a free-standing (101) film of 3 cation layers cut from tetragonal (P42/nmc) ZrO2, indexed on a 3.6 × 3.6 × 5.2 Å cell, in-plane lattice relaxed, with areas as cut, bare by HSE06 on r2SCAN+rVV10 geometries (remark: not checked against measurements; the film left that phase as it relaxed, and what it became depends on the search; the k-mesh can miss a band edge) → mean ionization potential (IP) of the top and bottom surfaces 8.30 eV, χ (mean of both faces) 2.83 eV, calculated VBM–CBM gap (counting any surface states) 5.47 eV
a free-standing (001) film of 2 cation layers cut from polar orthorhombic (Pca21) HfO2, polar axis c, with 2 H2O taken up on each face per 26 Å² cell, faces named by its polarization as cut by one-shot HSE06 on r2SCAN+rVV10 orbitals and geometries (remark: not checked against measurements; the film left that phase as it relaxed, and what it became depends on the search; sensitive to the arrangement of H; the k-mesh can miss a band edge) → ionization energy at the positive polar face 5.80 eV, ionization energy (IE) at the face with negative polarization charge 5.81 eV, electron affinity of the positive polar surface 0.70 eV, EA (negative polar face) 0.71 eV, calculated VBM–CBM gap (counting any surface states) 5.10 eV
vacuum-separated Hf0.5Zr0.5O2 (001) slab containing 6 cation layers and constructed from the monoclinic structure (space group P21/c), Hf and Zr in alternate planes, with 4 H2O taken up on each face per 27 Å² cell by r2SCAN+rVV10 (remark: not checked against measurements; some molecules are loosely bound and turn easily; sensitive to the arrangement of H; the k-mesh can miss a band edge) → IP (surface with the higher vacuum level) 6.83 eV, E_vac − E_VBM at the surface with the lower E_vac 5.40 eV, higher-vacuum-level-side electron affinity 2.38 eV, electron affinity E_ea of the termination with the lower vacuum energy 0.94 eV, calculated VBM–CBM gap (counting any surface states) 4.45 eV